Simulation summary

compound, space group, method, result
Zr2IrSi, Amm2, r²SCAN, principal EFG component Vzz at the Ir site 20.5 ×10²¹ V/m²; (Vxx − Vyy)/Vzz at the Ir site 0.50; modulus of the iridium nuclear quadrupole coupling e²Qq/h 404 MHz; highest nuclear quadrupole resonance frequency of iridium 210 MHz; principal EFG component Vzz at the Si site -0.41 ×10²¹ V/m²
RbYHgBr6, P-31c, r2SCAN+rVV10, principal EFG component Vzz at the Hg site -1.23 ×10²¹ V/m²; (Vxx − Vyy)/Vzz at the Hg site 0.00; modulus of the mercury nuclear quadrupole coupling e²Qq/h 11.5 MHz; highest nuclear quadrupole resonance frequency of mercury 5.77 MHz
C12H14HgN6S2, P-1, r2SCAN+rVV10, principal EFG component Vzz at the Hg site -36.5 ×10²¹ V/m²; (Vxx − Vyy)/Vzz at the Hg site 0.57; modulus of the mercury nuclear quadrupole coupling e²Qq/h 342 MHz; highest nuclear quadrupole resonance frequency of mercury 180 MHz
Sr2AuAl7, P-4m2, r²SCAN, principal EFG component Vzz at the Au site -13.3 ×10²¹ V/m²; (Vxx − Vyy)/Vzz at the Au site 0.00